{"formula": "Co₆Ag", "sg": "P-3m1, no. 164", "xc": "PET-OMat-S (machine-learned potential)", "elastic modulus C44 [GPa]": 49.36, "ν (Hill average)": 0.320, "polycrystalline longitudinal sound velocity [km/s]": 5.290, "aggregate shear-wave velocity VS [km/s]": 2.723, "θD from the mean sound velocity [K]": 397.4}
{"formula": "ordered SnS₁.₂₅Se₀.₇₅", "sg": "P3m1, no. 156", "xc": "PET-MAD-S 1.6+D3(BJ) (machine-learned potential)", "elastic modulus C44 [GPa]": 10.79, "ν (Hill average)": 0.261}
{"formula": "CoPt3Si8", "sg": "R-3m", "xc": "PET-OMat-S (machine-learned potential)", "elastic modulus C44 [GPa]": 12.65, "ν (Hill average)": 0.424, "polycrystalline longitudinal sound velocity [km/s]": 4.761, "aggregate shear-wave velocity VS [km/s]": 1.733, "θD from the mean sound velocity [K]": 235.3}
{"formula": "YGaAl₂N₄", "sg": "P-42m, no. 111", "xc": "PET-OMAD-S (machine-learned potential)", "elastic modulus C44 [GPa]": 53.62}